DFT results

r2SCAN meta-GGA predicts that B bound to the N vacancy in Ti$_2$AlN (#194) (6-fold Ti-coordinated B, relative to the defect-free host, chemical potentials of α-rhombohedral B and pure N) (remark: not checked against measurements) has a dissolution energy neglecting zero-point vibrations of 2.97 eV. r2SCAN+rVV10 gives one N2 molecule in HfAl$_2$O$_5$ (amorphous) (lowest-energy interstitial site of one cell, centre 0.73 Å from the nearest pristine host atom, shortest contact with the host N···Hf 2.30 Å) (remark: not checked against measurements; a learned potential made the glass; bonds of the glass change; for the intact gas, which may also react with the glass; counted from a lower form of the glass) a binding energy of the dissolved species in the host (free gas as zero, negative if bound) of 1.74 eV and a ZPE term in the dissolution energy of 0.08 eV. optB86b-vdW on r2SCAN geometries gives a Hf$_{Zr}$ center in zirconium (Zr) (#194) (remark: not checked against measurements) a Hf defect formation energy (reference: elemental bulk Hf) of 0.00 eV. r2SCAN meta-GGA gives an Ir$_{Ni}$ center in dinickel silicide (Ni$_2$Si) (#62) (energetically preferred site among the inequivalent ones) (remark: not checked against measurements) an Ir impurity formation energy, referenced to bulk Ir and bulk Ni of 0.01 eV. rev-vdW-DF2 on r2SCAN+rVV10 geometries gives one He atom in Y$_2$O$_3$ (amorphous) (lowest-energy interstitial site of one cell, centre 2.46 Å from the nearest pristine host atom, shortest contact with the host He···O 2.59 Å) (remark: not checked against measurements; a learned potential made the glass) a binding energy of the dissolved species in the host (free gas as zero, negative if bound) of 0.17 eV. r2SCAN+rVV10 on r2SCAN geometries predicts that interstitial Rh in amorphous TiSi$_2$O$_6$ (charge state q = +1, electron chemical potential at midgap, average over the cells' most stable sites) (remark: not checked against measurements; a learned potential made the glass; the glass settled further in some cells) has a formation energy in the Rh-rich limit (bulk Rh reference) of 1.81 eV and a solution energy (atomic Rh reference) of -3.98 eV. r2SCAN+rVV10 predicts that one Ar atom in amorphous Na2Si2O5 (at one cell's lowest site, centred 2.82 Å from the nearest atom of the undisturbed glass, closest contact Ar to Na 2.89 Å) (remark: not checked against measurements; a learned potential made the glass) has a binding energy of the dissolved species in the host (free gas as zero, negative if bound) of -0.11 eV and a ZPE term in the dissolution energy of 0.02 eV. optB86b-vdW on r2SCAN geometries predicts that Pt on Rh's site in RhAl (Pm-3m) (remark: not checked against measurements) has a Pt impurity formation energy, referenced to bulk Pt and bulk Rh of 0.51 eV.